r²SCAN on r²SCAN+rVV10 geometries run on (101) surface of α-cristobalite SiO2 with a single-silanol density of 4.9 nm⁻², adsorbed product of the step O-Hf(NEt2)3* → O-Hf(NHEt)(NEt2)2* + CH2=CH2 (earlier: Hf(NEt2)4 binds at O-H and loses NEt2 as HNEt2), 0.61 nm⁻² coverage (remark: the product may have lower forms) finished: vacuum-level shift upon adsorption (vs. the adsorbate-free surface) = -0.49 eV